Formula, System, Theory, Remark, Stable charge with the Fermi level at the VBM of monolayer MoS2 [e], Stable charge with the Fermi level at the CBM of monolayer MoS2 [e]
O vacancy with 2 N in place of 2 O beside it near the interface of amorphous Al2O3 on monolayer MoS2, 1.5 angstroms inside the Al2O3 (amorphous) from interface 1, r2SCAN+rVV10, one site in one model; shallow levels aren't counted; includes a wider rearrangement of the stack; a more oxidized form may be more stable; its depth differs with its charge, 3, 0.00